DFT results

When AlGa2As3 (P3m1) (in the In2AlAs3 lattice) is calculated with DFT (PBE), the average nearest-neighbour interatomic distance is 2.609 Å and the average of the 4 shortest interatomic distances from the Ga site is 2.617 Å.
When ordered Ta0.5Nb0.5P (Imm2) (under biaxial strain of +1.6% in the (001) plane, other dimensions fixed) is calculated with DFT (PBE), the average nearest-neighbour interatomic distance is 2.560 Å, the smallest first-neighbour distance of phosphorus is 2.560 Å and the maximum first-shell bond length around phosphorus is 2.577 Å.
When ordered Ge1.5Si1.5N4 (C2) (ε = +3.6% along [100], all other strain components zero) is calculated with DFT (PBE), the average nearest-neighbour interatomic distance is 1.789 Å, the smallest first-neighbour distance of germanium is 1.860 Å and the maximum first-shell bond length around germanium is 1.902 Å.
When PdSr2O3 (Immm) (under biaxial strain of +3.6% in the (001) plane, other dimensions fixed) is calculated with DFT (PBE), the average nearest-neighbour interatomic distance is 2.210 Å, the smallest first-neighbour distance of strontium is 2.486 Å and the maximum first-shell bond length around strontium is 2.801 Å.
We ran DFT (PBE) on ordered Hf0.5Zr0.5SiO4 (Pm) (in the HfZrTi2O8 lattice) and found that its average nearest-neighbour interatomic distance is 1.749 Å and its average of the 5 shortest interatomic distances from the Si site is 1.726 Å.
We ran PBE+D3(BJ) on BiPTe2 (P3m1) (in the BiAsTe2 lattice) and found that its average nearest-neighbour interatomic distance is 2.918 Å and its average distance from the P site to the atoms in its nearest-neighbour shell is 2.864 Å.
When GeBiSbTe4 (R3m) (under biaxial strain of +1.6% in the (0001) plane, other dimensions fixed) is calculated with rVV10, the average nearest-neighbour interatomic distance is 3.091 Å, the smallest first-neighbour distance of bismuth is 3.127 Å and the maximum first-shell bond length around bismuth is 3.413 Å.
When Ni9PtFeMn (P4mm) (shear strain of +1.2% between the [110] and [001] directions) is calculated with DFT (PBE), the average nearest-neighbour interatomic distance is 2.503 Å, the smallest first-neighbour distance of manganese is 2.516 Å and the maximum first-shell bond length around manganese is 2.548 Å.